Task: estimate the DFT (r2SCAN) result for trigonal RaAs2O6 (P-31m).
Answer: cell volume per atom 14.0 Å³ per atom

Q: What does DFT (PBEsol) give for tetragonal In7Pd2Ca (I4/mmm)?
A: The cell volume per atom is 22.6 Å³ per atom.

Task: estimate the r²SCAN+D3(BJ)-ATM result for monoclinic Nb8TaTi2 (C2/m).
Answer: cell volume per atom 17.7 Å³ per atom

Task: estimate the DFT (r2SCAN) result for cubic ReSrF6 (Fm-3m).
Answer: cell volume per atom 20.8 Å³ per atom

Q: What does DFT (PBEsol) give for orthorhombic Al3InP4 (Pmm2)?
A: The cell volume per atom is 21.6 Å³ per atom.

Task: estimate the DFT (r2SCAN) result for TiNi6Ga (P4/mmm).
Answer: cell volume per atom 11.2 Å³ per atom

Task: estimate the DFT (PBEsol) result for tetragonal Sc2BaAs2 (I4/mmm).
Answer: cell volume per atom 25.8 Å³ per atom

Q: What does hybrid DFT (HSE06) give for monoclinic Al2GaSb3 (Cc)?
A: The cell volume per atom is 29.2 Å³ per atom.